Simulation summary

Task: estimate the HSE06 hybrid DFT result for Rb2SnO3 (Cmcm).
Answer: theoretical direct gap Eg^dir 3.94 eV, theoretical Eg^SOC 3.94 eV, mass per unit volume 4.84 g/cm^3 and energy relative to competing phases -39 meV atom⁻¹

Q: What does r2SCAN meta-GGA give for LiMgTiSbO6 (R3, rhombohedral)?
A: The theoretical direct gap Eg^dir is 3.65 eV.